Computed values

| Formula | Space group | Case | Theory | Remark | Result | experiment |
|---|---|---|---|---|---|---|
| TaWMo2S8 | P3m1 | +0.5% biaxial strain in the (0001) plane | r²SCAN+D3(BJ) | - | cell volume per atom 18.4 Å³ per atom | - |
| ZnCu₂Cl₄ | P4̄2m | - | r²SCAN+SOC | - | cell volume per atom 21.5 Å³ per atom | - |
| Ta₂BaO₆ | P3̄1m | (112̄0)-plane biaxial strain: -3% | r2SCAN meta-GGA | - | static k value 14.5 | Ta2BaO6 (phase not stated): static permittivity = 22 (film) |
| RhIrBaP₂ | I4̄m2 | - | r2SCAN meta-GGA | - | cell volume per atom 19.9 Å³ per atom | - |
| HfNb₃CN₃ | P4mm | - | MACE-MPA-0 (machine-learned potential) | without LO-TO splitting | highest phonon wavenumber at q = 0 (without LO–TO splitting) 540 1/cm | - |
| Ti₂HfBa₃O₉ | P3̄m1 | - | GGA-PBEsol | - | CBM effective mass 0.62 m_0 | - |
| cubic K₂SiH₆ | - | - | r2SCAN meta-GGA | - | calculated lowest direct bandgap 2.974 eV | - |
| SrZnSO5 | C2/c | - | PET-OMat-S (machine-learned potential) | - | cell volume per atom 11.5 Å³ per atom | - |
| GaNiMo | P6̄2m | - | GGA-PBEsol | - | bulk modulus 213 GPa | - |
| AgRh₂Ru | P3m1 | in the unit cell of RuCo₂Ag | r2SCAN meta-GGA | - | lowest optical phonon frequency at Γ (imaginary shown as negative) 83.46 1/cm | - |
| Li2SrCaSb2 | P-3m1 | - | GGA-PBEsol | - | cell volume per atom 25.4 Å³ per atom | - |
| InAl₂Rh | I4̄m2 | - | HSE06 hybrid DFT | - | calculated energy gap 0.00 eV | - |
| Cd₄Mg₂TeSSe₄ | C2/m | (001)-plane biaxial strain: -1.5% | r2SCAN meta-GGA | - | cell volume per atom 22.3 Å³ per atom | - |
| AuLiPd₂Sc₂ | Amm2 | - | PET-MAD-S 1.6 (machine-learned potential) | without LO-TO splitting | highest phonon wavenumber at q = 0 (without LO–TO splitting) 418 1/cm | - |
| GaAlTi₆C₂ | Fm3̄m | - | PET-OMAD-S (machine-learned potential) | - | enthalpy of formation -0.66 eV per atom | - |
| AuRu₂Sc₃ | P4/mmm | - | DFT-LDA | - | enthalpy of formation -0.71 eV per atom | - |
| Cd₃STe₂ | Imm2 | (001)-plane biaxial strain: -1% | GGA-PBEsol | - | E_strain 0.963 meV/atom; average in-plane stress (tensile positive) -0.435 GPa | - |
| SnCuNi₂ | I4̄m2 | - | BLYP | - | enthalpy of formation 0.11 eV per atom | - |
| CuGeAsSe | R3m | - | DFT-LDA | - | lowest optical phonon frequency at Γ (imaginary shown as negative) 53.73 1/cm | - |
| CH₄ | I4̄3m | P = 1.5 GPa | PET-OMat-S+D3(BJ) (machine-learned potential) | without LO-TO splitting | highest phonon wavenumber at q = 0 (without LO–TO splitting) 3108 1/cm | - |
| Ti₂PtS₃Se₃ | P3m1 | - | r²SCAN+rVV10 | - | lowest optical phonon frequency at Γ (imaginary shown as negative) 23.95 1/cm | - |
| TiHf₃N | Pm3̄m | - | GGA-PBEsol | - | lowest optical phonon frequency at Γ (imaginary shown as negative) 120.4 1/cm | - |
| ordered Zn₀.₂₅Cd₀.₇₅As₂ | P3̄m1 | - | r²SCAN+rVV10 | doubtful: it includes the strain energy of another functional's geometry | enthalpy of mixing ΔH_mix from the P3̄m1 end members CdAs₂ and ZnAs₂ 11.01 meV/atom | - |
| GaRhTi | P6₃/mmc | - | PET-OMAD-S (machine-learned potential) | without LO-TO splitting | highest phonon wavenumber at q = 0 (without LO–TO splitting) 306 1/cm | - |
| Sc₂PN | P4/mmm | - | optB88-vdW | - | calculated energy gap 0.00 eV | - |
| ordered Hf₀.₅Zr₀.₅Mo₂ | F4̄3m | - | MACE-MPA-0 (machine-learned potential) | without LO-TO splitting | highest phonon wavenumber at q = 0 (without LO–TO splitting) 212 1/cm | - |
| W₂ScNaO₈ | I4̄ | - | r2SCAN meta-GGA | without LO-TO splitting | highest phonon wavenumber at q = 0 (without LO–TO splitting) 917 1/cm | - |
| 15R-SiC | R3m | at 10 GPa | HSE06 hybrid DFT | - | calculated lowest direct bandgap 4.294 eV | SiC (3C, F-43m) at ambient pressure: smallest direct gap = 6.0 eV (298 K) |
| AuLa₂ | R3̄m | - | HSE06 hybrid DFT | - | DOS within ~0.2 eV of E_F 1.346 states/eV per atom; mean magnitude of the group velocity on the Fermi surface 2.936 10⁵ m/s | - |
| TaTi₂GeSi₅ | C2 | - | GGA-PBEsol | - | cell volume per atom 14.2 Å³ per atom | - |
| SnHfBa₄O₈ | Cmmm | - | DFT-LDA | doubtful: it includes the strain energy of another functional's geometry | enthalpy of mixing ΔH_mix from the I4/mmm end members Ba₂SnO₄ and Ba₂HfO₄ -7.953 meV/atom | - |
| NiPt₅ | P4/mmm | - | GGA-PBEsol | - | DOS within ~0.2 eV of E_F 1.702 states/eV per atom; spin polarization near the Fermi level -7.42 %; largest local magnetic moment (spin contribution) 0.581 μB | - |